Relaxed structures from a DFT study of the reaction Ni(CH2CHCH2)(Cp)* → Ni(Cp)* + CH2CHCH2* on Ni/Si-terminated NiSi(111) precovered with 2.6 N(CH3)2 per nm²

They can include metastable forms and reference structures, such as a clean host or a free molecule. Learned potentials proposed many of the starting structures, and made any amorphous part.

A slab (C6H18N3Ni42Si48), relaxed in rev-vdW-DF2 with the first 51 atoms held:
117
Lattice="12.2077 0 0 -3.6401 9.4845 0 0 0 27.5" pbc="T T F"
Si 10.925 0.632 6
Si 5.643 3.794 6
Si 0.36 6.955 6
Ni 10.224 2.833 6.214
Ni 4.942 5.995 6.214
Ni -0.341 9.156 6.214
Si 5.426 0.475 6.349
Si 0.144 3.637 6.349
Si 7.069 6.798 6.349
Si 1.746 1.488 6.425
Si 8.671 4.65 6.425
Si 3.389 7.811 6.425
Ni 3.874 2.291 6.56
Ni -1.409 5.453 6.56
Ni 5.516 8.614 6.56
Si 8.455 1.331 6.774
Si 3.172 4.492 6.774
Si -2.11 7.654 6.774
Ni 6.365 2.25 7.511
Ni 1.083 5.412 7.511
Ni 8.008 8.573 7.511
Ni -0.119 1.743 7.78
Ni 6.806 4.905 7.78
Ni 1.523 8.066 7.78
Si 9.998 2.662 8.517
Si 4.716 5.824 8.517
Si -0.567 8.985 8.517
Ni 2.372 1.702 8.731
Ni 9.297 4.863 8.731
Ni 4.015 8.025 8.731
Si 6.102 0.357 8.942
Si 4.499 2.505 8.866
Si 0.82 3.518 8.942
Si -0.783 5.667 8.866
Si 7.745 6.68 8.942
Si 6.142 8.828 8.866
Ni 8.229 1.16 9.077
Ni 2.947 4.321 9.077
Ni -2.336 7.483 9.077
Si 0.603 0.2 9.291
Si 7.528 3.361 9.291
Si 2.246 6.522 9.291
Ni 10.721 1.119 10.028
Ni 5.438 4.28 10.028
Ni 0.156 7.441 10.028
Ni 4.236 0.612 10.296
Ni -1.046 3.773 10.296
Ni 5.879 6.934 10.296
Si 2.147 1.531 11.033
Si 9.072 4.692 11.033
Si 3.789 7.854 11.033
Ni 6.734 0.563 11.206
Ni 8.354 6.884 11.238
Ni 1.412 3.73 11.266
Si 8.873 1.376 11.416
Si 3.573 4.511 11.425
Si -1.707 7.665 11.433
Si 5.168 2.372 11.498
Si -0.139 5.552 11.453
Si 6.818 8.707 11.474
Ni -3.245 9.469 11.541
Ni 7.309 3.169 11.569
Ni 2.024 6.34 11.582
Si -0.341 2.206 11.784
Si 6.606 5.378 11.759
Si 1.323 8.558 11.777
Ni 4.491 6.31 12.583
Ni 9.74 3.178 12.666
Ni -0.849 9.424 12.659
Ni 4.929 8.923 12.836
Ni 3.267 2.614 12.852
Ni -2.01 5.832 12.884
Si 6.547 0.277 13.584
Si 1.223 3.416 13.636
Ni 0.484 5.652 13.634
Si 8.142 6.615 13.607
Ni 5.718 2.535 13.731
Ni 7.389 8.857 13.694
Si 0.884 0.272 13.844
Si 9.484 1.199 13.945
Si 7.816 3.311 13.903
Ni 6.377 5.062 13.933
Ni 1.135 8.176 13.947
Ni -0.582 1.942 13.971
Si 4.187 4.406 14.011
Si 2.581 6.391 13.956
Si 4.219 0.912 14.213
Si -1.143 4.213 14.331
Si 5.763 7.307 14.327
Si -1.008 7.366 14.281
H 9.014 6.267 15.952
N 5.378 7.372 16.022
N -1.482 7.5 15.967
H 4.432 9.257 15.972
N -1.292 4.113 16.069
H 9.052 3.115 16.167
H 0.6 5.014 16.343
H 6.361 5.547 16.425
C 9.457 7.087 16.536
H 0.283 8.517 16.52
H 8.723 7.918 16.581
C 4.689 8.463 16.686
C 9.838 3.503 16.829
C -0.201 4.547 16.933
C 5.773 6.32 16.946
C -0.748 8.374 16.872
H -1.221 9.374 16.964
H 3.75 8.11 17.155
H 10.216 2.661 17.44
H 4.889 5.825 17.392
H 0.219 3.688 17.491
H 9.375 4.238 17.514
H 5.324 8.903 17.48
H 9.616 6.716 17.566
H -0.563 5.29 17.668
H 6.386 6.735 17.77
H -0.714 7.922 17.88
